Calculated properties

GGA-PBEsol predicts that Cu2InGa5P4S4 (space group I-42m) has a ΔHf of -0.46 eV/atom.
r²SCAN gives Mn₃Pd₄Zn (space group I4/mmm, #139) a density of states within about 0.4 eV of the Fermi energy of 0.292 states/eV per atom and a maximum spin magnetic moment on a single atom of 4.241 Bohr magnetons.